Simulation summary

* HfGeO4 (space group Pmmn), keeping the HfZrO4 lattice: r2SCAN meta-GGA theoretical lowest direct bandgap 0.655 eV
* MoSSe (space group P3m1), biaxial ε∥ = +0.75%, (0001) plane: HSE06@PBE theoretical lowest direct bandgap 1.244 eV
* Y3LiS3TeSe (space group P-6): HSE06@PBE theoretical lowest direct bandgap 2.436 eV
* Sn4ZrS8Se2 (space group P3m1), biaxial ε∥ = +0.5%, (0001) plane: rev-vdW-DF2 theoretical lowest direct bandgap 1.008 eV